Q: What does GGA-PBEsol give for calcium thioaluminate (No. 97) (+1.6% uniaxial strain along [100])?
A: The low-frequency dielectric constant is 12.5.

Q: What does r²SCAN give for V2Cr2C3 (No. 12) (+1.5% biaxial strain in the (001) plane)?
A: The mean density of states in a window of roughly ±0.2 eV centred on EF is 0.666 states/eV per atom, the strain-induced change in total energy is 6.737 meV per atom and the average of the two in-plane principal stresses (tension taken as positive) is 7.299 GPa.